Relaxed structures from a DFT study of Hf on Al's site in Ga3AlAs4 (P-43m)

They can include metastable forms and reference structures, such as a clean host or a free molecule. Learned potentials proposed many of the starting structures, and made any amorphous part.

A periodic cell (Al5As24Ga18Hf, charge +1), relaxed in r2SCAN with forces of up to 0.11 eV/Å left:
48
Lattice="-5.6712 -5.6712 5.6712 -5.6712 5.6712 5.6712 -5.6712 0 -11.3425" pbc="T T T"
As -7.076 1.408 -7.093
Hf -11.346 -5.643 -5.663
Ga -8.462 -2.795 -5.69
Al -5.661 0.003 -5.675
Ga -8.479 2.805 -5.65
As -9.921 1.409 -4.252
As -9.856 -4.173 -4.18
As -7.066 -1.402 -4.25
Ga -14.149 0.019 -2.863
Ga -2.875 -0.02 -2.873
Ga -11.359 -2.787 -2.795
Ga -8.502 -0.004 -2.837
Ga -11.312 2.805 -2.804
Ga -5.679 2.832 -2.835
As -7.078 -4.241 -1.407
As -9.916 -1.396 -1.397
As -4.263 -1.417 -1.419
As -12.755 1.405 -1.403
As -7.092 1.419 -1.427
As -9.919 4.254 -1.409
Ga -8.507 -2.838 -0.001
Al -11.335 0.005 0.018
Al -5.682 0.005 -0.019
Ga -8.508 2.824 -0.003
As -9.936 -4.241 1.405
As -12.754 -1.417 1.417
As -7.099 -1.397 1.396
As -9.921 1.419 1.423
As -4.26 1.406 1.4
As -7.099 4.254 1.407
Ga -5.655 -2.789 2.791
Ga -8.513 -0.005 2.835
Ga -11.338 2.831 2.83
Ga -5.705 2.805 2.797
Ga -14.141 -0.019 2.871
Ga -2.867 0.017 2.861
As -7.154 -4.179 4.178
As -9.948 -1.402 4.248
As -7.093 1.408 4.248
As -4.212 4.195 4.202
As -4.262 -1.413 4.263
Ga -8.538 2.802 5.644
Ga -8.55 -2.797 5.685
Al -11.354 0.001 5.674
Al -5.672 0.011 5.67
As -7.083 -1.411 7.078
As -9.94 1.406 7.093
As -7.143 4.188 7.141

A periodic cell (Al5As24Ga18Hf, charge -1, atomic moments summing to 1.1 μB), relaxed in r2SCAN:
48
Lattice="-5.6712 -5.6712 5.6712 -5.6712 5.6712 5.6712 -5.6712 0 -11.3425" pbc="T T T"
As -7.075 1.397 -7.111
Ga -8.485 -2.81 -5.667
Al -5.659 0.004 -5.696
Ga -8.482 2.808 -5.695
As -7.065 -1.388 -4.26
As -9.926 1.42 -4.26
As -9.852 -4.184 -4.18
As -12.828 4.179 -4.182
Ga -14.147 -0.017 -2.858
Ga -2.864 0.009 -2.87
Ga -11.327 -2.803 -2.812
Ga -5.676 -2.825 -2.831
Ga -8.507 0.011 -2.846
Ga -11.351 2.799 -2.805
As -7.074 -4.243 -1.388
As -9.924 -1.375 -1.39
As -4.253 -1.419 -1.427
As -12.762 1.392 -1.39
As -7.086 1.426 -1.428
As -9.914 4.248 -1.42
Ga -8.509 -2.82 -0.002
Al -11.349 0.004 0.035
Al -5.668 0.005 -0.03
Ga -8.51 2.835 -0.002
As -9.943 -4.244 1.387
As -12.762 -1.425 1.428
As -7.09 -1.382 1.391
As -9.93 1.427 1.429
As -4.251 1.397 1.389
As -7.104 4.246 1.415
Ga -11.34 -2.827 2.831
Ga -5.68 -2.806 2.81
Ga -8.507 0.011 2.84
Ga -5.659 2.809 2.805
Ga -14.147 0.007 2.865
Ga -2.869 -0.014 2.852
As -7.16 -4.184 4.177
As -9.953 -1.382 4.254
As -4.274 -1.415 4.272
As -7.086 1.421 4.254
Hf -5.679 -5.66 5.678
Ga -8.531 -2.806 5.654
Al -11.36 0.004 5.695
Al -5.674 0.004 5.672
Ga -8.535 2.803 5.684
As -7.07 -1.42 7.069
As -9.94 1.396 7.106
As -9.867 -1.474 9.861

A periodic cell (Al5As24Ga18Hf, charge -3), relaxed in r2SCAN with forces of up to 0.13 eV/Å left:
48
Lattice="-5.6712 -5.6712 5.6712 -5.6712 5.6712 5.6712 -5.6712 0 -11.3425" pbc="T T T"
As -7.074 1.389 -7.13
Ga -8.501 -2.851 -5.682
Al -5.677 0 -5.699
Ga -8.502 2.818 -5.732
As -7.092 -1.383 -4.274
As -9.933 1.41 -4.29
As -4.289 1.426 -4.303
As -9.849 -4.284 -4.22
Ga -11.297 -2.854 -2.856
Ga -8.522 0.012 -2.852
Ga -2.904 -0.046 -2.914
Ga -5.698 -2.819 -2.845
Ga -11.338 2.779 -2.814
As -7.079 -4.24 -1.387
As -9.942 -1.376 -1.398
As -4.276 -1.435 -1.418
As -12.762 1.365 -1.403
As -7.095 1.421 -1.436
As -9.932 4.243 -1.412
Ga -8.519 -2.81 -0.013
Al -11.354 -0.013 0.038
Al -5.692 -0.006 -0.036
Hf -0.103 -0.001 0.037
Ga -8.516 2.827 -0.002
As -12.756 -1.454 1.419
As -7.101 -1.386 1.394
As -9.949 1.424 1.424
As -4.268 1.389 1.38
As -7.096 4.229 1.405
As -1.527 -1.503 1.519
Ga -11.328 -2.826 2.839
Ga -5.67 -2.828 2.809
Ga -8.515 0.016 2.83
Ga -5.634 2.83 2.839
Ga -14.126 -0.039 2.875
Ga -2.898 0.005 2.861
As -7.177 -4.238 4.128
As -7.076 1.406 4.248
As -9.951 -1.37 4.261
As -4.287 -1.433 4.281
Ga -8.52 -2.846 5.629
Al -11.374 -0.001 5.685
Al -5.685 -0.023 5.667
Ga -8.541 2.772 5.672
As -7.055 -1.474 7.039
As -9.947 1.365 7.106
Ga -8.449 -0.039 8.448
As -9.899 -1.365 9.896

A periodic cell (Al5As24Ga18Hf, charge -3, atomic moments summing to 1.1 μB), relaxed in r2SCAN with forces of up to 0.11 eV/Å left:
48
Lattice="-5.6712 -5.6712 5.6712 -5.6712 5.6712 5.6712 -5.6712 0 -11.3425" pbc="T T T"
As -7.055 1.387 -7.133
Ga -8.501 -2.802 -5.653
Al -5.66 0.013 -5.696
Ga -8.46 2.811 -5.717
Hf -11.386 5.59 -5.625
As -12.734 -1.413 -4.274
As -7.067 -1.359 -4.257
As -9.923 1.431 -4.273
As -9.869 -4.243 -4.232
Ga -14.128 -0.011 -2.853
Ga -2.857 0.023 -2.857
Ga -11.299 -2.817 -2.847
Ga -5.679 -2.813 -2.843
Ga -8.519 0.026 -2.847
Ga -11.347 2.807 -2.804
As -15.521 -1.447 -1.479
As -7.064 -4.224 -1.384
As -9.928 -1.373 -1.391
As -4.256 -1.429 -1.417
As -12.758 1.399 -1.377
As -7.086 1.43 -1.426
As -9.921 4.254 -1.421
Ga -8.504 -2.804 -0.01
Al -11.351 -0.002 0.032
Al -5.672 0.001 -0.029
Ga -8.51 2.837 -0.003
As -9.941 -4.225 1.379
As -12.758 -1.435 1.424
As -7.088 -1.38 1.389
As -9.936 1.433 1.424
As -4.254 1.408 1.369
As -7.1 4.247 1.42
As -1.555 -1.52 1.532
Ga -11.333 -2.824 2.837
Ga -5.69 -2.815 2.83
Ga -8.499 0.026 2.83
Ga -5.645 2.823 2.812
Ga -14.146 0.02 2.854
Ga -2.89 0.007 2.853
As -7.118 -4.236 4.213
As -9.95 -1.364 4.249
As -4.284 -1.4 4.28
As -7.083 1.421 4.257
Ga -8.504 -2.799 5.631
Al -11.358 0.005 5.696
Al -5.676 -0.002 5.676
Ga -8.56 2.778 5.684
As -9.951 1.376 7.122

A periodic cell (Al5As24Ga18Hf, charge -2, atomic moments summing to 0.7 μB), relaxed in r2SCAN:
48
Lattice="-5.6712 -5.6712 5.6712 -5.6712 5.6712 5.6712 -5.6712 0 -11.3425" pbc="T T T"
As -7.152 -1.476 -9.86
As -7.071 1.396 -7.12
Ga -8.484 -2.804 -5.679
Al -5.663 0.006 -5.708
Ga -8.484 2.812 -5.706
As -7.064 -1.382 -4.267
As -9.923 1.417 -4.266
As -9.837 -4.197 -4.186
Ga -14.14 -0.021 -2.862
Ga -8.509 0.017 -2.851
Ga -2.863 -0.001 -2.875
Ga -11.324 -2.803 -2.827
Ga -5.685 -2.833 -2.839
Ga -11.348 2.803 -2.813
As -7.066 -4.241 -1.381
As -9.921 -1.38 -1.395
As -4.257 -1.433 -1.433
As -12.754 1.386 -1.395
As -7.081 1.425 -1.429
As -9.911 4.244 -1.419
Ga -8.509 -2.828 -0.006
Al -11.348 -0.004 0.028
Al -5.663 -0.003 -0.032
Ga -8.508 2.824 -0.007
As -9.947 -4.246 1.378
As -12.752 -1.44 1.424
As -7.091 -1.386 1.386
As -9.935 1.431 1.422
As -4.25 1.395 1.38
As -7.1 4.241 1.404
Ga -11.328 -2.838 2.831
Ga -5.67 -2.803 2.806
Ga -8.503 0.017 2.832
Ga -2.867 -0.011 2.844
Ga -5.654 2.815 2.804
Ga -14.135 -0.002 2.863
As -7.154 -4.196 4.168
As -9.95 -1.377 4.248
As -7.082 1.416 4.246
As -4.272 -1.398 4.267
Ga -8.523 -2.801 5.647
Hf -5.678 -5.653 5.679
Al -11.349 0.004 5.696
Al -5.672 0.003 5.666
Ga -8.529 2.801 5.681
As -7.066 -1.408 7.063
As -9.933 1.388 7.102
As -9.872 -1.449 9.862

A periodic cell (Al5As24Ga18Hf, charge -2, atomic moments summing to 1.5 μB), relaxed in r2SCAN with forces of up to 0.11 eV/Å left:
48
Lattice="-5.6712 -5.6712 5.6712 -5.6712 5.6712 5.6712 -5.6712 0 -11.3425" pbc="T T T"
As -7.059 1.393 -7.12
Al -5.65 0.009 -5.688
Ga -8.464 2.805 -5.701
Ga -8.503 -2.807 -5.644
Hf -11.369 5.578 -5.643
As -12.734 -1.422 -4.276
As -7.062 -1.367 -4.255
As -9.925 1.431 -4.264
As -9.884 -4.231 -4.227
Ga -14.134 -0.005 -2.856
Ga -2.853 0.026 -2.853
Ga -11.307 -2.818 -2.838
Ga -5.669 -2.809 -2.839
Ga -8.51 0.021 -2.843
Ga -11.356 2.799 -2.797
As -15.509 -1.484 -1.499
As -7.074 -4.227 -1.395
As -9.93 -1.369 -1.395
As -4.25 -1.42 -1.418
As -12.77 1.401 -1.373
As -7.084 1.43 -1.427
As -9.92 4.255 -1.426
Ga -8.502 -2.791 -0.009
Al -11.35 0.003 0.032
Al -5.67 0.006 -0.034
Ga -8.509 2.847 -0.004
As -9.929 -4.225 1.387
As -12.761 -1.422 1.422
As -7.083 -1.372 1.389
As -9.93 1.43 1.422
As -4.248 1.408 1.371
As -7.102 4.253 1.421
As -1.544 -1.527 1.526
Ga -11.34 -2.814 2.832
Ga -5.7 -2.816 2.832
Ga -14.156 0.024 2.849
Ga -8.503 0.02 2.831
Ga -5.652 2.812 2.8
Ga -2.883 0.007 2.854
As -7.117 -4.229 4.219
As -9.95 -1.368 4.248
As -4.279 -1.414 4.275
As -7.087 1.426 4.256
Ga -8.507 -2.805 5.632
Al -11.366 0.005 5.689
Al -5.674 0 5.673
Ga -8.562 2.78 5.688
As -9.959 1.384 7.123

A periodic cell (Al5As24Ga18Hf, atomic moments summing to 0.6 μB), relaxed in r2SCAN with forces of up to 0.17 eV/Å left:
48
Lattice="-5.6712 -5.6712 5.6712 -5.6712 5.6712 5.6712 -5.6712 0 -11.3425" pbc="T T T"
As -7.049 1.398 -7.112
Ga -8.468 -2.782 -5.683
Al -5.642 0.006 -5.686
Ga -8.478 2.781 -5.681
As -7.054 -1.384 -4.257
As -9.917 1.397 -4.254
As -9.858 -4.169 -4.2
Ga -2.853 -0.014 -2.859
Ga -11.341 -2.78 -2.814
Ga -14.165 0.011 -2.847
Ga -8.5 -0.002 -2.835
Ga -11.332 2.789 -2.81
As -7.085 -4.239 -1.416
As -9.921 -1.386 -1.39
As -4.247 -1.431 -1.42
As -12.762 1.399 -1.39
As -7.086 1.426 -1.428
As -9.918 4.246 -1.425
Ga -8.507 -2.831 -0.005
Al -11.345 0.003 0.025
Al -5.666 0.003 -0.037
Ga -8.506 2.831 -0.007
As -9.926 -4.24 1.409
As -12.764 -1.433 1.407
As -7.09 -1.386 1.38
As -9.926 1.425 1.417
As -4.246 1.4 1.375
As -7.092 4.244 1.412
Ga -11.347 -2.831 2.832
Ga -5.667 -2.782 2.799
Ga -14.154 -0.013 2.847
Ga -8.513 -0.003 2.824
Ga -2.84 0.011 2.832
Ga -11.337 2.839 2.828
Ga -5.681 2.788 2.798
As -7.145 -4.172 4.185
As -9.957 -1.385 4.245
As -4.249 -1.393 4.248
As -7.092 1.395 4.242
As -4.203 4.17 4.195
Hf -5.669 -5.654 5.667
Ga -8.539 -2.783 5.663
Al -11.367 0.005 5.675
Al -5.667 0.006 5.663
Ga -8.534 2.78 5.666
As -7.088 -1.391 7.079
As -9.957 1.394 7.1
As -7.131 4.171 7.128

A periodic cell (Al11As48Ga36Hf, charge +1), relaxed in r2SCAN:
96
Lattice="5.6712 11.3425 5.6712 5.6712 5.6712 -11.3425 -5.6712 11.3425 -5.6712" pbc="T T T"
Ga 0.022 14.145 -14.138
As 1.418 15.6 -12.745
Ga 2.799 8.551 -11.316
Al 0.005 11.349 -11.336
Ga -2.829 14.185 -11.341
Ga 2.844 14.179 -11.334
Al 0.002 17.021 -11.334
Ga 2.833 19.851 -11.335
As 4.254 9.943 -9.921
As 1.419 12.764 -9.926
As -1.414 15.602 -9.927
As 4.255 15.602 -9.923
As 1.417 18.434 -9.922
As 4.255 21.27 -9.926
Ga 2.794 5.697 -8.464
Ga 0.002 8.514 -8.5
Ga 5.65 8.55 -8.466
Ga -2.794 11.369 -8.548
Ga 2.83 11.353 -8.499
Ga 0.005 14.185 -8.513
Ga 5.663 14.176 -8.509
Ga 2.835 17.015 -8.507
Ga 5.665 19.85 -8.505
Ga 2.835 22.678 -8.507
As 4.252 7.094 -7.077
As 1.416 9.931 -7.085
As 7.091 9.945 -7.068
As -1.407 12.765 -7.089
As 4.251 12.764 -7.087
As 1.417 15.598 -7.093
As 7.074 15.599 -7.086
As 4.251 18.433 -7.091
As 1.412 21.269 -7.091
As 7.074 21.284 -7.095
As 4.248 24.09 -7.077
Al 0.005 5.68 -5.667
Ga 2.829 8.513 -5.665
Al 0.008 11.35 -5.669
Al 5.654 11.346 -5.665
Ga 8.465 14.14 -5.691
Ga -2.795 14.222 -5.692
Ga 2.831 14.18 -5.675
Al 0.005 17.017 -5.688
Al 5.66 17.017 -5.672
Ga 2.831 19.852 -5.681
Ga -2.796 8.474 -5.647
As 1.415 7.092 -4.251
As -1.404 9.93 -4.253
As 4.249 9.926 -4.253
As 1.42 12.764 -4.253
As -1.398 15.616 -4.25
As 4.25 15.598 -4.259
As 1.425 18.419 -4.269
As 7.077 18.433 -4.255
As 4.266 21.259 -4.269
As 7.072 12.747 -4.244
As -4.187 12.831 -4.187
As 9.854 15.533 -4.186
Ga 0.025 2.88 -2.872
Ga -0.022 19.812 -2.876
Ga -2.83 5.673 -2.83
Ga 2.843 5.682 -2.84
Ga 0.007 8.508 -2.827
Ga 5.667 8.509 -2.839
Ga -2.796 11.324 -2.795
Ga 2.835 11.344 -2.836
Ga 0.007 14.18 -2.837
Ga 5.661 14.18 -2.839
Ga 2.834 17.008 -2.836
As 1.487 21.204 -1.488
As 1.42 4.271 -1.417
As -1.416 7.092 -1.415
As 4.255 7.093 -1.419
As 1.418 9.93 -1.416
As -1.403 12.771 -1.402
As 4.251 12.761 -1.419
As 1.416 15.599 -1.415
As 7.072 15.588 -1.403
As -1.42 18.422 -1.419
As 4.263 18.421 -1.424
Hf 0 0.002 -0.001
Al 0.001 5.682 0.001
Ga 2.832 8.504 -0.007
Al 0.001 11.335 0.001
Al 5.669 11.345 -0.011
Ga 2.837 14.178 -0.005
Al -0.002 17.008 -0.001
As 1.415 7.093 1.416
As 4.255 9.927 1.403
As 1.405 12.768 1.406
As 7.086 12.762 1.407
As 4.248 15.612 1.403
As 1.416 18.422 1.417
Ga 2.827 5.67 2.828
Ga 2.798 11.319 2.799
As 4.186 12.832 4.187

A periodic cell (Al11As48Ga36Hf, charge -1, atomic moments summing to 1.1 μB), relaxed in r2SCAN:
96
Lattice="5.6712 11.3425 5.6712 5.6712 5.6712 -11.3425 -5.6712 11.3425 -5.6712" pbc="T T T"
As 1.417 15.598 -12.757
Al 0.003 11.347 -11.341
Ga 2.832 14.178 -11.346
Al -0.001 17.012 -11.346
Ga 2.837 19.855 -11.338
As 4.255 9.926 -9.926
As 1.421 12.758 -9.923
As -1.419 15.595 -9.929
As 4.258 15.589 -9.928
As 1.417 18.428 -9.928
As 4.256 21.273 -9.923
As 7.088 24.099 -9.924
Ga 5.684 8.532 -8.479
Ga 2.839 11.335 -8.508
Ga -0.006 14.171 -8.511
Ga 5.677 14.176 -8.501
Ga 2.841 17.009 -8.513
Ga 5.673 19.85 -8.507
Ga 2.833 22.678 -8.496
Ga 5.658 25.498 -8.485
As 4.255 7.088 -7.086
As 1.413 9.924 -7.089
As 7.085 9.954 -7.057
As -1.415 12.759 -7.087
As 4.252 12.757 -7.088
As 1.42 15.589 -7.1
As 7.088 15.592 -7.086
As 4.26 18.424 -7.092
As 1.413 21.264 -7.081
As 7.068 21.292 -7.093
As 4.246 24.085 -7.066
Al 0 5.676 -5.668
Ga 2.83 8.499 -5.676
Al -0.004 11.341 -5.672
Al 5.653 11.344 -5.652
Ga 8.484 14.148 -5.653
Ga -2.808 14.203 -5.657
Ga 2.835 14.175 -5.671
Al 0.019 17.015 -5.689
Al 5.679 17.011 -5.672
Ga 2.846 19.846 -5.675
Ga 8.483 19.872 -5.683
As -1.416 9.927 -4.254
As 4.242 9.917 -4.251
As 1.413 12.757 -4.254
As -1.386 15.626 -4.256
As 4.26 15.593 -4.257
As 1.433 18.41 -4.278
As 7.093 18.425 -4.255
As 4.282 21.26 -4.276
As 1.417 7.087 -4.249
As 7.063 12.738 -4.237
As -4.195 12.826 -4.194
As 9.865 15.533 -4.194
Ga 0.017 19.82 -2.858
Ga 2.862 22.663 -2.856
Ga 2.833 5.663 -2.832
Ga -0.005 8.507 -2.838
Ga 5.671 8.504 -2.836
Ga 2.829 11.338 -2.83
Ga -2.817 11.354 -2.816
Ga 0.003 14.184 -2.834
Ga 5.666 14.175 -2.824
Ga -2.831 17.014 -2.83
Ga 2.845 17.007 -2.837
Ga 8.486 16.991 -2.808
Ga 5.678 19.841 -2.844
As 1.476 21.204 -1.477
As 1.416 4.254 -1.415
As -1.416 7.087 -1.415
As 4.254 7.086 -1.419
As 1.414 9.917 -1.413
As -1.399 12.764 -1.398
As 4.249 12.753 -1.41
As 1.418 15.601 -1.414
As 7.065 15.589 -1.388
As -1.417 18.426 -1.416
As 4.276 18.415 -1.425
Hf 0.001 0.003 0.001
Al 0 5.667 0
Ga 2.841 8.505 0.007
Al 0 11.337 0
Al 5.67 11.34 0.008
Ga 2.835 14.179 0.003
Ga 8.497 14.169 0.007
Al 0.001 17.018 0.002
Ga 2.856 19.826 -0.013
As 1.417 7.083 1.418
As 4.256 9.922 1.418
As 1.399 12.758 1.401
As 7.086 12.754 1.423
As 4.249 15.621 1.397
Ga 2.817 11.347 2.818
Ga 5.658 14.201 2.813
Ga 2.832 17.015 2.833
As 4.193 12.821 4.194

A periodic cell (Al11As48Ga36Hf, atomic moments summing to 0.6 μB), relaxed in r2SCAN:
96
Lattice="5.6712 11.3425 5.6712 5.6712 5.6712 -11.3425 -5.6712 11.3425 -5.6712" pbc="T T T"
Ga 0.011 14.156 -14.15
As 1.424 15.599 -12.752
Al 0.011 11.349 -11.346
Ga 2.84 14.172 -11.343
Al 0.003 17.013 -11.341
Ga 2.84 19.85 -11.335
As 4.256 9.92 -9.929
As 1.426 12.756 -9.923
As -1.415 15.594 -9.929
As 4.258 15.588 -9.928
As 1.419 18.428 -9.925
As 4.26 21.272 -9.925
Ga 0.005 8.503 -8.508
Ga 5.665 8.531 -8.475
Ga 2.84 11.336 -8.505
Ga 0.001 14.173 -8.513
Ga 5.673 14.169 -8.508
Ga 2.842 17.008 -8.513
Ga 5.671 19.845 -8.509
Ga 2.838 22.682 -8.505
As 4.253 7.083 -7.084
As 1.415 9.924 -7.087
As 7.09 9.94 -7.067
As -1.409 12.755 -7.094
As 4.254 12.757 -7.088
As 1.421 15.591 -7.098
As 7.083 15.59 -7.092
As 4.258 18.424 -7.093
As 1.416 21.266 -7.091
As 7.073 21.28 -7.095
As 4.252 24.094 -7.078
Al 0.001 5.674 -5.661
Ga -2.806 8.485 -5.668
Ga 2.832 8.5 -5.673
Hf -5.668 11.344 -5.671
Al 0.001 11.341 -5.672
Al 5.656 11.339 -5.661
Ga 8.477 14.149 -5.671
Ga -2.799 14.199 -5.674
Ga 2.835 14.175 -5.673
Al 0.014 17.015 -5.689
Al 5.674 17.01 -5.675
Ga 2.843 19.848 -5.681
Ga 8.476 19.867 -5.668
As 4.245 9.918 -4.254
As 1.417 12.756 -4.256
As -1.389 15.615 -4.258
As 4.255 15.598 -4.259
As 1.428 18.421 -4.272
As 7.083 18.424 -4.251
As 4.288 21.256 -4.284
As 1.419 7.087 -4.248
As -1.408 9.925 -4.25
As 7.067 12.743 -4.244
As -4.183 12.82 -4.182
As 9.859 15.535 -4.186
Ga 0.011 2.853 -2.865
Ga -0.006 19.823 -2.866
Ga 2.876 22.67 -2.875
Ga 2.837 5.664 -2.835
Ga 0.002 8.502 -2.832
Ga 5.67 8.504 -2.839
Ga -2.795 11.345 -2.799
Ga 2.833 11.338 -2.834
Ga 0.008 14.178 -2.836
Ga 5.663 14.178 -2.834
Ga -2.833 17.008 -2.838
Ga 2.84 17.012 -2.837
Ga 8.471 17 -2.798
As 1.485 21.207 -1.489
As 1.419 4.248 -1.414
As -1.416 7.081 -1.418
As 4.255 7.084 -1.422
As 1.418 9.919 -1.417
As -1.39 12.766 -1.392
As 4.252 12.755 -1.419
As 1.418 15.601 -1.418
As 7.061 15.585 -1.389
As -1.418 18.429 -1.417
As 4.272 18.417 -1.421
Al 0 5.665 -0.002
Ga 2.838 8.499 -0.003
Al 0.003 11.33 0
Al 5.67 11.338 -0.006
Ga 2.836 14.177 -0.006
Ga 8.504 14.174 0.003
Al 0.002 17.015 -0.001
As 1.418 7.08 1.414
As 4.252 9.923 1.408
As 7.09 12.75 1.411
As 1.397 12.763 1.393
As 4.25 15.606 1.405
As 1.418 18.43 1.415
Ga 2.801 11.339 2.8
Ga 2.834 17.009 2.834
As 4.186 12.815 4.183

A periodic cell (Al5As24Ga18Hf, charge +1), relaxed in HSE06 with forces of up to 0.18 eV/Å left:
48
Lattice="-5.6712 -5.6712 5.6712 -5.6712 5.6712 5.6712 -5.6712 0 -11.3425" pbc="T T T"
As -7.075 1.409 -7.093
Ga -8.459 -2.788 -5.69
Al -5.662 0.003 -5.674
Ga -8.472 2.8 -5.643
As -9.921 1.405 -4.252
As -9.84 -4.164 -4.167
As -7.066 -1.399 -4.248
Ga -14.144 0.025 -2.867
Ga -2.881 -0.023 -2.882
Ga -11.359 -2.784 -2.792
Ga -8.501 -0.003 -2.834
Ga -11.307 2.8 -2.798
Ga -5.677 2.832 -2.834
As -7.076 -4.24 -1.404
As -9.917 -1.395 -1.397
As -4.264 -1.417 -1.422
As -12.756 1.407 -1.401
As -7.09 1.42 -1.425
As -9.919 4.254 -1.407
Ga -8.507 -2.835 -0.002
Al -11.335 0.005 0.018
Al -5.681 0.005 -0.02
Ga -8.508 2.823 -0.003
As -9.937 -4.239 1.402
As -12.751 -1.416 1.419
As -7.098 -1.396 1.395
As -9.924 1.42 1.422
As -4.261 1.408 1.399
As -7.098 4.252 1.404
Ga -5.656 -2.785 2.788
Ga -8.514 -0.003 2.831
Ga -11.339 2.831 2.83
Ga -5.708 2.802 2.794
Ga -14.134 -0.022 2.878
Ga -2.873 0.023 2.865
As -7.173 -4.165 4.164
As -9.948 -1.4 4.246
As -7.093 1.405 4.248
As -4.189 4.176 4.185
As -4.262 -1.413 4.262
Ga -8.544 2.798 5.638
Hf -5.676 -5.651 5.676
Ga -8.556 -2.789 5.686
Al -11.354 0.002 5.674
Al -5.672 0.009 5.67
As -7.083 -1.41 7.078
As -9.94 1.408 7.091
As -7.162 4.168 7.162

A periodic cell (Al5As24Ga18Hf, net moment 1 μB), relaxed in HSE06 with forces of up to 0.17 eV/Å left:
48
Lattice="-5.6712 -5.6712 5.6712 -5.6712 5.6712 5.6712 -5.6712 0 -11.3425" pbc="T T T"
As -7.051 1.397 -7.114
Ga -8.461 -2.778 -5.677
Al -5.644 0.005 -5.689
Ga -8.469 2.781 -5.68
As -7.051 -1.382 -4.254
As -9.918 1.401 -4.256
As -9.839 -4.147 -4.182
Ga -2.857 -0.008 -2.864
Ga -11.335 -2.779 -2.807
Ga -8.499 0.001 -2.838
Ga -11.334 2.785 -2.805
As -7.082 -4.241 -1.414
As -9.918 -1.381 -1.391
As -4.247 -1.429 -1.424
As -12.768 1.398 -1.391
As -7.084 1.423 -1.428
As -9.916 4.244 -1.425
Ga -8.505 -2.829 -0.007
Al -11.347 0.005 0.023
Al -5.664 0.003 -0.036
Ga -8.505 2.831 -0.006
As -9.928 -4.24 1.401
As -12.762 -1.428 1.411
As -7.092 -1.382 1.377
As -9.926 1.424 1.416
As -4.242 1.398 1.376
As -7.094 4.245 1.414
Ga -11.347 -2.833 2.83
Ga -5.673 -2.778 2.793
Ga -8.511 0.001 2.824
Ga -2.846 0.006 2.837
Ga -11.336 2.839 2.828
Ga -5.674 2.786 2.791
Ga -14.153 -0.009 2.851
As -7.167 -4.148 4.169
As -9.96 -1.38 4.24
As -7.09 1.402 4.242
As -4.186 4.149 4.182
As -4.253 -1.402 4.251
Hf -5.668 -5.663 5.668
Ga -8.549 -2.778 5.659
Al -11.366 0.005 5.679
Al -5.669 0.005 5.664
Ga -8.541 2.779 5.667
As -7.083 -1.404 7.075
As -9.957 1.396 7.104
As -7.155 4.144 7.152
Ga -8.49 0.003 8.489

A periodic cell (Al5As24Ga18Hf, charge -1, net moment 2 μB), relaxed in HSE06:
48
Lattice="-5.6712 -5.6712 5.6712 -5.6712 5.6712 5.6712 -5.6712 0 -11.3425" pbc="T T T"
As -7.075 1.397 -7.111
Ga -8.485 -2.81 -5.667
Al -5.659 0.004 -5.696
Ga -8.482 2.808 -5.695
As -7.065 -1.388 -4.26
As -9.926 1.42 -4.26
As -9.852 -4.184 -4.18
As -12.828 4.179 -4.182
Ga -14.147 -0.017 -2.858
Ga -2.864 0.009 -2.87
Ga -11.327 -2.803 -2.812
Ga -5.676 -2.825 -2.831
Ga -8.507 0.011 -2.846
Ga -11.351 2.799 -2.805
As -7.074 -4.243 -1.388
As -9.924 -1.375 -1.39
As -4.253 -1.419 -1.427
As -12.762 1.392 -1.39
As -7.086 1.426 -1.428
As -9.914 4.248 -1.42
Ga -8.509 -2.82 -0.002
Al -11.349 0.004 0.035
Al -5.668 0.005 -0.03
Ga -8.51 2.835 -0.002
As -9.943 -4.244 1.387
As -12.762 -1.425 1.428
As -7.09 -1.382 1.391
As -9.93 1.427 1.429
As -4.251 1.397 1.389
As -7.104 4.246 1.415
Ga -11.34 -2.827 2.831
Ga -5.68 -2.806 2.81
Ga -8.507 0.011 2.84
Ga -5.659 2.809 2.805
Ga -14.147 0.007 2.865
Ga -2.869 -0.014 2.852
As -7.16 -4.184 4.177
As -9.953 -1.382 4.254
As -4.274 -1.415 4.272
As -7.086 1.421 4.254
Hf -5.679 -5.66 5.678
Ga -8.531 -2.806 5.654
Al -11.36 0.004 5.695
Al -5.674 0.004 5.672
Ga -8.535 2.803 5.684
As -7.07 -1.42 7.069
As -9.94 1.396 7.106
As -9.867 -1.474 9.861

A periodic cell (Al5As24Ga18Hf, charge -3), relaxed in HSE06 with forces of up to 0.15 eV/Å left:
48
Lattice="-5.6712 -5.6712 5.6712 -5.6712 5.6712 5.6712 -5.6712 0 -11.3425" pbc="T T T"
As -7.076 1.389 -7.128
Ga -8.498 -2.845 -5.683
Al -5.677 -0.003 -5.7
Ga -8.502 2.815 -5.726
As -7.085 -1.387 -4.268
As -9.934 1.404 -4.283
As -4.289 1.426 -4.302
As -9.831 -4.256 -4.199
Ga -2.899 -0.039 -2.909
Ga -11.302 -2.845 -2.849
Ga -5.689 -2.82 -2.843
Ga -8.518 0.01 -2.85
Ga -11.344 2.777 -2.813
As -7.08 -4.236 -1.388
As -9.936 -1.377 -1.397
As -4.272 -1.433 -1.421
As -12.764 1.365 -1.402
As -7.093 1.419 -1.434
As -9.931 4.239 -1.415
Ga -8.518 -2.807 -0.009
Al -11.35 -0.011 0.034
Al -5.686 -0.005 -0.037
Hf -0.093 -0.011 0.041
Ga -8.517 2.826 -0.004
As -12.758 -1.446 1.417
As -7.098 -1.383 1.389
As -9.945 1.421 1.424
As -4.26 1.388 1.376
As -7.104 4.231 1.405
As -1.539 -1.518 1.525
Ga -11.338 -2.826 2.832
Ga -5.677 -2.826 2.809
Ga -8.515 0.011 2.83
Ga -5.64 2.82 2.828
Ga -14.125 -0.036 2.878
Ga -2.891 0.007 2.857
As -7.187 -4.222 4.127
As -7.082 1.402 4.247
As -9.96 -1.372 4.252
As -4.284 -1.433 4.272
Ga -8.524 -2.835 5.628
Al -11.376 -0.002 5.684
Al -5.685 -0.027 5.664
Ga -8.548 2.767 5.67
As -7.061 -1.469 7.044
As -9.954 1.366 7.107
Ga -8.456 -0.035 8.454
As -9.89 -1.391 9.879
